| formula | space group | case | method | remark | result |
|---|---|---|---|---|---|
| quartz (silica) | P3₂21 | S substitutional on O paired with a C substitutional on Si (S_O–C_Si), charge +1, spin 1/2, about C1 symmetry, nucleus: C with 3 O at 1.28 Å, part of the defect, 2.71 Å from the atom with the most spin | HSE06 | - | principal ¹³C hyperfine value (smallest in size) -0.36 MHz; principal ¹³C hyperfine value (middle in size) -0.73 MHz; principal ¹³C hyperfine value (largest in size) 1.28 MHz; core-polarization part of the isotropic ¹³C hyperfine coupling 0.06 MHz |
| one NO molecule on suspended monolayer 1H-MoS₂ with a vacancy of one Mo atom and all six S atoms bonded to it | - | at the vdW adsorption minimum | r2SCAN+rVV10 | the molecule can also react with the sheet | N-O bond length in the molecule 1.156 Å; largest displacement of an atom of the sheet 0.01 Å; net spin moment 6.93 μB |
| gallium nitride | - | Ca substitutional on Ga paired with a Be substitutional on Ga (Ca_Ga–Be_Ga), M_tot = 1 μ_B at q = -1, M_tot = 0 μ_B at q = -2 | HISS | the pair isn't bound at some charges; such values missed their lab check | emission width at 0 K (electron capture at charge -1) 0.46 eV; emission width at 0 K (hole capture at charge -2) 0.45 eV |
| β-Ga2O3 | C2/m | Li on Ga's site next to Zr on Ga's site, charge 0, spin 1/2, on the Ga site with 4 O at a mean 1.84 Å and the Ga site with 6 O at a mean 2.00 Å, about C1 symmetry, nucleus: O with 2 Ga at 1.89 to 2.00 Å and 1 Li at 1.94 Å, with the most spin | HSE06 | - | principal ¹⁷O hyperfine value (smallest in size) 64.1 MHz; principal ¹⁷O hyperfine value (middle in size) 66.8 MHz; principal ¹⁷O hyperfine value (largest in size) -312 MHz; core-polarization part of the isotropic ¹⁷O hyperfine coupling 108 MHz |
| (0001) surface of β-Si₃N₄ bearing 6.0 NH₂ and 6.0 NH per square nanometer | - | band of the antisymmetric Si-N stretch of NH bonded to two Si (one mode per cell) at the reacting site after the step N-H* + SiCl4 → N-SiCl3* + HCl, cell area 1.5 nm² | r2SCAN+rVV10 | such values missed their lab check in r2SCAN+rVV10; the product may have lower forms | harmonic wavenumber 1046 cm-1 |
| cleavage of the Si-H bond of SiH₂(GeH₃)-H (a cluster model of SiGe) by HF with H₃O⁺ in aqueous solution | - | direct mechanism with no adduct intermediate, 3 additional explicit waters, preformed etchant complex at 1 mol/L | LC-ωPBE-D3(BJ)/SMD//B3LYP-D4 | this method missed its lab check | Gibbs energy barrier at 25 °C (largest rise from the reactants or any minimum reached first) 99.7 kJ/mol; log10 of the Eyring rate per bond in s⁻¹ (25 °C, 1 mol/L of preassociated etchant) -4.7 |
| cubic BN (F-43m) with C on 6.25% of the N sites (5.3×10²¹ cm⁻³) | - | periodic array of neutral dopants, at the undoped r2SCAN lattice, no spin-orbit coupling | r2SCAN | not checked against measurements | dopant scattering potential for holes (rms matrix element times cell volume, between states 1.23 Å⁻¹ apart and 0.47 eV from the band edge) 77 eV Å³ |
| gas-phase formation of In(PH₂)F₂ and HF from InF₃ and PH₃ by protonolysis | - | - | r2SCAN-D4//ωB97X-D3(BJ) | - | reaction enthalpy at 298 K -32.8 kJ/mol |
| cuprite copper(I) oxide | - | H interstitial paired with a Zn substitutional on Cu (Hᵢ–Zn_Cu), ground-state structure at each charge state q | HSE06 | the supercell may bias an open shell's anisotropy; not checked against measurements | change in formation energy at a hydrostatic volume change of -1.5% (charge +1, Fermi level at the valence band top) 55 meV; change in formation energy at a hydrostatic volume change of +1.5% (charge +1, Fermi level at the valence band top) -55 meV; change in formation energy at -2% biaxial strain in the (001) plane in the most favourable orientation (charge +1, Fermi level at the valence band top) 14 meV; change in formation energy at +2% biaxial strain in the (001) plane in the most favourable orientation (charge +1, Fermi level at the valence band top) 41 meV; change in formation energy at -1% strain under uniaxial stress along [110] in the most favourable orientation (charge +1, Fermi level at the valence band top) 6 meV; change in formation energy at +1% strain under uniaxial stress along [110] in the most favourable orientation (charge +1, Fermi level at the valence band top) 5 meV |
| the reaction MoBr4(g) + 3/2 H2(g) → Mo(s) + 1/2 Br2(g) + 3 HBr(g) | - | - | ωB97M-V with measured sublimation enthalpies | this method missed its lab check | reaction enthalpy at 298 K 0.21 eV |
| interstitial N₂ molecule in amorphous In-Ga-Zn oxide (In:Ga:Zn = 1:4:1) | - | void-adjacent site average | r2SCAN + transition-state theory | a learned potential made the glass; not checked against measurements; a lower hop is often missed; one hop doesn't show how mobile it is | log10 of the lowest-barrier hop's rate per second (charge 0, N2 moves to another place, at 100 °C) -13.0; log10 of the lowest-barrier hop's rate per second (charge 0, N2 moves to another place, at 250 °C) -5.7; log10 of the lowest-barrier hop's rate per second (charge 0, N2 moves to another place, at 400 °C) -1.6 |
| a-InGaZnO (In:Ga:Zn = 3:2:1) | - | O atom (bonded to 1 In, 1 Ga and 1 Zn at 1.83 to 2.12 Å), quenched structure 4, no defects | LAK on r2SCAN geometries | such values missed their lab check; a learned potential made the glass | quadrupole coupling C_Q of ¹⁷O 5.56 MHz |